DFT results

an adlayer of atomic Mo on Mo/Si-terminated tetragonal MoSi2(110), 1.25 nm² cell / rev-vdW-DF2 (remark: lies above a mixture of thinner and denser layers in rev-vdW-DF2) / work function for an areal density of 3.2 adsorbates per nm² 4.08 eV / average QTAIM (Bader) charge per adsorbate at 3.2 nm⁻² 0.05 e / work function for an areal density of 5.6 adsorbates per nm² 4.14 eV / average QTAIM (Bader) charge per adsorbate at 5.6 nm⁻² 0.03 e / work function for an areal density of 7.2 adsorbates per nm² 4.28 eV / average QTAIM (Bader) charge per adsorbate at 7.2 nm⁻² 0.03 e
V lattice-matched in-plane to an Al(100) substrate, 2 ML / r²SCAN+rVV10 / work function 3.68 eV / minimum interatomic distance between the first monolayer and substrate Al 2.71 Å / surface-layer spin moment per atom, magnitude, from Hirshfeld analysis 1.96 μB / first moment of the top layer's d-projected DOS relative to E$_F$ 0.60 eV
Re lattice-matched in-plane to an Al(111) substrate, 2 ML / r²SCAN+rVV10 / work function 5.09 eV / minimum interatomic distance between the first monolayer and substrate Al 2.70 Å / surface-layer spin moment per atom, magnitude, from Hirshfeld analysis 0.00 μB / first moment of the top layer's d-projected DOS relative to E$_F$ -0.48 eV
cubic Pt [Fm$\bar{3}$m], free-standing wire, 1.25 nm across and running along [100],, 32 atoms per period / DFT (PBEsol) (remark: this method missed its lab check on elements' work functions) / work function 5.43 eV
hexagonal VSi$_2$ [P6$_2$22], free-standing wire, 0.65 nm across and running along [2$\bar{1}$$\bar{1}$0],, 12 atoms/cell, cell formula V$_4$Si$_8$ / RPBE on rescaled r²SCAN geometries (remark: this method missed its lab check on elements' work functions; partly reconstructed from the ideal cut) / work function 4.50 eV
an adlayer of NO on Co/Si-terminated CoSi(100), 1.17 nm² cell / rev-vdW-DF2 (remark: lies above a mixture of thinner and denser layers in rev-vdW-DF2) / work function for an areal density of 11.1 adsorbates per nm² 5.68 eV / average QTAIM (Bader) charge per adsorbate at 11.1 nm⁻² -0.61 e / work function for an areal density of 11.9 adsorbates per nm² 6.00 eV / average QTAIM (Bader) charge per adsorbate at 11.9 nm⁻² -0.56 e
an adlayer of Cp on Si-terminated Mo3Si(110), 2.03 nm² cell / rev-vdW-DF2 / work function for an areal density of 5.9 adsorbates per nm² 3.80 eV / average QTAIM (Bader) charge per adsorbate at 5.9 nm⁻² -0.59 e
Zn lattice-matched in-plane to an Au(100) substrate, 2 ML / r²SCAN+rVV10 / work function 3.99 eV / minimum interatomic distance between the first monolayer and substrate Au 2.70 Å / Bader charge q per atom, first atomic layer 0.30 e / surface-layer spin moment per atom, magnitude, from Hirshfeld analysis 0.00 μB
Au lattice-matched in-plane to an Hf(0001) substrate, coverage of 1 monolayer / r²SCAN+rVV10 (remark: the slab's magnetism may be an artefact) / work function 3.60 eV / minimum interatomic distance between the first monolayer and substrate Hf 2.80 Å / surface-layer spin moment per atom, magnitude, from Hirshfeld analysis 0.00 μB / first moment of the top layer's d-projected DOS relative to E$_F$ -4.65 eV
single calcium adatom on suspended monolayer TaS$_2$ (1H polytype) without defects, adsorption geometry, 48-atom sheet under periodic boundary conditions / rev-vdW-DF2 / electron work function at the surface on the atom's side 4.55 eV
hexagonal MoP [P$\bar{6}$m2], unsupported 0.84-nm-thick nanosheet with (10$\bar{1}$0) faces, made, 6 atomic layers thick, inequivalent surfaces, P-terminated top covered by an ordered fluorine overlayer at 9.7 atoms nm⁻² / PBEsol on rescaled r²SCAN geometries (remark: this method missed its lab check on elements' work functions) / work function Φ averaged over both faces 5.09 eV
ZrN [Fm-3m], free-standing 0.65 nm thick (110) film, 4 atomic layers / RPBE on rescaled r²SCAN geometries (remark: this method missed its lab check on elements' work functions) / work function 3.03 eV
Zn on free-standing graphene with a 21.8° tilt GB (5-7 defects), adsorption geometry, 96-atom sheet under periodic boundary conditions / r²SCAN+rVV10 / electron work function at the surface on the atom's side 4.47 eV
N/Rh(211) adlayer system with atomic N, slab area 1.07 × 10⁻¹⁴ cm² per cell / rev-vdW-DF2 / work function for an areal density of 0.9 adsorbates per nm² 5.26 eV / average QTAIM (Bader) charge per adsorbate at 0.9 nm⁻² -0.70 e / work function for an areal density of 3.7 adsorbates per nm² 5.57 eV / average QTAIM (Bader) charge per adsorbate at 3.7 nm⁻² -0.73 e / work function for an areal density of 5.6 adsorbates per nm² 5.75 eV / average QTAIM (Bader) charge per adsorbate at 5.6 nm⁻² -0.72 e
pseudomorphic V overlayer on clean TaC(100), coverage of 1 monolayer / r²SCAN+rVV10 / work function 3.80 eV / minimum interatomic distance between the first monolayer and substrate C 2.00 Å / Bader charge q per atom, first atomic layer 0.46 e / surface-layer spin moment per atom, magnitude, from Hirshfeld analysis 2.75 μB / first moment of the top layer's d-projected DOS relative to E$_F$ 1.01 eV
an adlayer of CHC on Si-terminated NbSi2(10-12), 1.53 nm² cell / rev-vdW-DF2 / work function for an areal density of 3.9 adsorbates per nm² 4.55 eV / average QTAIM (Bader) charge per adsorbate at 3.9 nm⁻² -2.16 e